First-principles data

Calculations on ZnO (wurtzite, [V_O] = 4.17% of O sites, uncompensated) (Zn₄₈O₄₆ supercell, zero stress, monodomain) with r2SCAN+rVV10 yield a clamped-ion term e33^(0) of -0.69 C/m2, an internal-relaxation part of the piezoelectric stress coefficient e33 of 1.95 C/m2 and a clamped-ion elastic stiffness C33 of 308 GPa.
With r2SCAN+rVV10, we obtain for yttrium-doped wurtzite Al₀.₆₇Sc₀.₃₃N (8.33% of cation sites) ((0001) film, +1% biaxial strain, one Al₂₈Sc₁₆Y₄N₄₈ SQS, single-domain) a clamped-ion term e33^(0) of -0.42 C/m2, an internal-relaxation part of the piezoelectric stress coefficient e33 of 3.36 C/m2 and a clamped-ion elastic stiffness C33 of 335 GPa.
Calculations on lutetium-doped wurtzite AlN (33.3% of cation sites) ((0001) film, +1% biaxial strain, one Al₃₂Lu₁₆N₄₈ SQS, single-domain) with r2SCAN+rVV10 yield a clamped-ion term e33^(0) of -0.42 C/m2, an internal-relaxation part of the piezoelectric stress coefficient e33 of 2.85 C/m2 and a clamped-ion elastic stiffness C33 of 359 GPa.
With r2SCAN+rVV10, we obtain for wurtzite Zn₀.₆₇Mg₀.₃₃O doped with Al (12.5% of cation sites), charge-compensated by cation vacancies (6.25% of cation sites) (single-domain, fully relaxed Zn₂₃Mg₁₆Al₆O₄₈ supercell, one special quasi-random structure) a clamped-ion term e33^(0) of -0.37 C/m2, an internal-relaxation part of the piezoelectric stress coefficient e33 of 2.01 C/m2 and a clamped-ion elastic stiffness C33 of 295 GPa.
Calculations on polar o-HfO₂ with 6.25% of the cations replaced by Y and 1.56% of the O sites left vacant as compensation ((111) film with ε_xx = ε_yy = -1% in the film plane, one quasirandom Hf₃₀Y₂O₆₃ supercell, monodomain, index 1 for the long axis, index 3 for the polarization direction relative to fluorite) with r2SCAN+rVV10 yield a clamped-ion term e33^(0) of 0.58 C/m2, an internal-relaxation part of the piezoelectric stress coefficient e33 of -2.00 C/m2 and a clamped-ion elastic stiffness C33 of 454 GPa.
Calculations on wurtzite GaN alloyed with Mg and Si at 8.33% and 8.33% of the cation sites, respectively (single-domain, fully relaxed Ga₄₀Mg₄Si₄N₄₈ supercell, one special quasi-random structure) with r2SCAN+rVV10 yield a clamped-ion term e33^(0) of -0.79 C/m2, an internal-relaxation part of the piezoelectric stress coefficient e33 of 1.60 C/m2 and a clamped-ion elastic stiffness C33 of 462 GPa.
Calculations on polar orthorhombic (Pca21) ZrO2 with Al on 6.25% of the cation sites, compensating vacancies on 1.56% of the O sites and uncompensated vacancies on 1.56% of the O sites (stress-free, one quasi-random Zr30Al2O62 cell, single domain, axis 1 the long one and 3 along the polarization as counted from fluorite) with r2SCAN+rVV10 yield a clamped-ion term e33^(0) of 0.58 C/m2, an internal-relaxation part of the piezoelectric stress coefficient e33 of -2.30 C/m2 and a clamped-ion elastic stiffness C33 of 426 GPa.
With r2SCAN+rVV10, we obtain for lanthanum-doped wurtzite GaN (16.7% of cation sites) ((0001) film, -2% biaxial strain, one Ga₄₀La₈N₄₈ SQS, single-domain) a clamped-ion term e33^(0) of -1.06 C/m2, an internal-relaxation part of the piezoelectric stress coefficient e33 of 1.70 C/m2 and a clamped-ion elastic stiffness C33 of 393 GPa.
Calculations on boron-doped wurtzite Al₀.₆₇Sc₀.₃₃N (8.33% of cation sites) ((0001) film, 0% biaxial strain, one Al₂₈Sc₁₆B₄N₄₈ SQS, single-domain) with r2SCAN+rVV10 yield a clamped-ion term e33^(0) of -0.44 C/m2, an internal-relaxation part of the piezoelectric stress coefficient e33 of 2.59 C/m2 and a clamped-ion elastic stiffness C33 of 374 GPa.
With r2SCAN+rVV10, we obtain for polar o-ZrO₂ with 6.25% of the cations replaced by La and 1.56% of the O sites left vacant as compensation ((001) film with ε_xx = ε_yy = -1% in the film plane, one quasirandom Zr₃₀La₂O₆₃ supercell, monodomain, index 1 for the long axis, index 3 for the polarization direction relative to fluorite) a clamped-ion term e33^(0) of 0.63 C/m2, an internal-relaxation part of the piezoelectric stress coefficient e33 of -2.02 C/m2 and a clamped-ion elastic stiffness C33 of 416 GPa.
With r2SCAN+rVV10, we obtain for scandium-doped wurtzite AlN (41.7% of cation sites) ((0001) film, +3% biaxial strain, one Al₂₈Sc₂₀N₄₈ SQS, single-domain) (remark: functionals disagree widely) a clamped-ion term e33^(0) of -0.18 C/m2 and an internal-relaxation part of the piezoelectric stress coefficient e33 of 4.63 C/m2.
Calculations on polar orthorhombic (Pca21) HfO2 ((001) film at -1% biaxial strain, single domain, axis 1 the long one and 3 along the polarization as counted from fluorite) with r2SCAN+rVV10 yield a clamped-ion term e33^(0) of 0.65 C/m2, an internal-relaxation part of the piezoelectric stress coefficient e33 of -1.76 C/m2 and a clamped-ion elastic stiffness C33 of 464 GPa.